At the DFT-r2SCAN level, Sr2PtI (space group P21/m) shows an average DOS within approximately ±0.4 eV of the Fermi level of 0.397 states/eV per atom, a G_Hill of 16.30 GPa, an E_Hill of 41.83 GPa, a Poisson's ratio (Voigt–Reuss–Hill average) of 0.283, an isotropic aggregate V_P of 2.933 km/s and an isotropic aggregate V_S of 1.613 km/s. At the DFT (LDA) level, TiAuIn2 (space group P4/mmm, tetragonal) shows an average DOS within approximately ±0.4 eV of the Fermi level of 0.564 states/eV per atom. At the DFT-HSE06 level, Ag3Pd5Ni2 (space group Pm, monoclinic) shows an average DOS within approximately ±0.4 eV of the Fermi level of 0.368 states/eV per atom, a spin polarization ratio near the Fermi energy of -21.30 % and a largest on-site spin moment of 1.446 Bohr magnetons. According to rev-vdW-DF2, MnP-type PdGe (space group Pnma) has an average DOS within approximately ±0.4 eV of the Fermi level of 0.281 states/eV per atom.